compound  system  functional  remark  Mayer bond order (MBO) of the additional C–Si bond linking the reactants  total Hirshfeld charge of the reactant 1 fragment [e]
transition state of the gas-phase reaction Hf(CH3O)(MeCp)2(CH3) + cyclo[NHSiH2NHSiH2] → Hf(NHSiH2NHSiH2(cyclo[C(CH3)CHCHCHCH]))(CH3O)(MeCp)(CH3)  singlet path; second reactant: a molecular model of a silazane ring of two Si; surface modeled: silicon nitride  ωB97X-D3(BJ)  another of the model's groups binds in the highest saddle, which may lie too low  0.21  0.07